[HSE] La2N2O3Sc2 (Cm, No. 8): mixing energy relative to La4N2O3 and Sc4N2O3 in the C2/m structure = 118.2 meV/atom
[HSE] LaN2O3Sc3 (Cm, No. 8): mixing energy relative to La4N2O3 and Sc4N2O3 in the C2/m structure = 82.70 meV/atom